- La4YIn (P21/m, #11): r²SCAN mean Bader charge (La) 0.28 e, mean Bader charge (Y) 0.67 e, mean Bader charge (In) -1.80 e
- ScZrPt2 (Amm2): r²SCAN mean Bader charge (Sc) 1.68 e, mean Bader charge (Zr) 1.77 e, mean Bader charge (Pt) -1.72 e
- PbLaO2Cl (P21/m, #11): r²SCAN mean Bader charge (Pb) 1.31 e, mean Bader charge (La) 2.11 e, mean Bader charge (O) -1.31 e, mean Bader charge (Cl) -0.81 e
- CrPaO4 (Pbcn, #60): r2SCAN+U mean Bader charge (Cr) 1.89 e, mean Bader charge (Pa) 3.04 e, mean Bader charge (O) -1.23 e